B3LYP-D4/C-PCM gives the first transition state for In–N bond cleavage in In(OH)F(H2O)-NHIn(OH)2(H2O) (InN cluster model) by HF in water (3 further explicit waters, etchant at 1 mol/L, a path on which the metal first binds the new group; at this point: In-F forms) an interatomic distance r(In-N) for the bond to the departing group of 2.169 Å, an imaginary frequency magnitude of 84 cm^-1, an internuclear distance of the nascent In–F bond of 2.526 Å and an angle between the forming bond and the leaving-group bond of 79 deg.